First-principles data

HfZr5In4 (space group P4/mmm), (110) surface, 6.6 Å film by HISS -> DOS within ~0.2 eV of E$_{F}$ 0.839 states/eV per atom
CsInBr2 (space group C2/c), (001) surface, 6.7 Å film by sX-LDA -> computed band-gap energy 2.7 eV
SSb$_{6}$Se$_{3}$Te$_{5}$ (space group Cm) by rVV10 -> mean atomic volume 31 Å³/atom
Ba$_{2}$CI$_{2}$N$_{2}$ (space group C2/m) by vdW-DF2 (remark: doubtful: it includes the strain energy of another functional's geometry) -> heat of formation -1.5 eV atom⁻¹
ordered Zr$_{0.5}$Ti$_{0.5}$F$_{3}$ (space group R$\bar{3}$m) by PBEsol -> DOS within ~0.4 eV of E$_{F}$ 0.466 states/eV per atom, largest single-site spin moment (m$_{max}$) 1.151 Bohr magnetons
Ba$_{2}$O$_{6}$SrTa (space group P2$_{1}$/c), potassium atom occupying a strontium lattice site, substituted fraction x = 1/4 by PBEsol -> DOS within ~0.4 eV of E$_{F}$ 1.049 states/eV per atom
GeLa$_{3}$N (space group P4/mbm), (1 0 0) facet, film 7.0 angstroms in thickness by r2SCAN -> DOS within ~0.2 eV of E$_{F}$ 1.230 states/eV per atom
AsRh$_{2}$SiSr (space group I4mm) by HSE06 -> computed band-gap energy 0.0 eV